Computed values

1. La + Pb system (two neutral atoms in free space), state: lowest found, energy reference: free atoms: scalar-relativistic r²SCAN (remark: not checked against measurements; r2SCAN's free La atom has a configuration that isn't the lowest in CCSD(T); lacks spin-orbit coupling, which matters here) pair potential V(r) at r = 2 Å 7.013 eV, pair potential V(r) at r = 2.2 Å 1.842 eV, pair potential V(r) at r = 2.4 Å -0.654 eV, pair potential V(r) at r = 2.6 Å -1.642 eV
2. Re + Ir system (two neutral atoms in free space), state: lowest found, energy reference: free atoms: scalar-relativistic MP2 (remark: not checked against measurements; lacks spin-orbit coupling, which matters here; far from CCSD(T), as second order isn't enough) pair potential V(r) at r = 1.6 Å 8.541 eV, pair potential V(r) at r = 1.8 Å -1.483 eV
3. an isolated pair of neutral Lu and Ta atoms, lowest electronic state found, relative to the separate atoms: scalar-relativistic LDA (remark: not checked against measurements; lacks spin-orbit coupling, which matters here) pair potential V(r) at r = 1.1 Å 149.9 eV, pair potential V(r) at r = 1.2 Å 91.28 eV, pair potential V(r) at r = 1.3 Å 56.00 eV, pair potential V(r) at r = 1.4 Å 33.69 eV, pair potential V(r) at r = 1.5 Å 19.42 eV, pair potential V(r) at r = 1.6 Å 10.54 eV
4. an isolated pair of neutral Lu atoms, lowest electronic state found, relative to the separate atoms: scalar-relativistic CCSD(T) (remark: not checked against measurements) pair potential V(r) at r = 1.8 Å 8.183 eV, pair potential V(r) at r = 2 Å 3.581 eV, pair potential V(r) at r = 2.2 Å 1.349 eV, pair potential V(r) at r = 2.4 Å 0.146 eV, pair potential V(r) at r = 2.6 Å -1.004 eV
5. Tc + Re system (two neutral atoms in free space), state: lowest found, energy reference: free atoms: scalar-relativistic ωB97M-V (remark: not checked against measurements; lacks spin-orbit coupling, which matters here) pair potential V(r) at r = 1.8 Å -0.314 eV, pair potential V(r) at r = 2 Å -1.139 eV
6. Re + Tl system (two neutral atoms in free space), state: lowest found, energy reference: free atoms: scalar-relativistic CCSD(T) (remark: not checked against measurements; lacks spin-orbit coupling, which matters here; less sure, as one determinant describes the pair poorly) pair potential V(r) at r = 2.2 Å 1.739 eV, pair potential V(r) at r = 2.6 Å -0.538 eV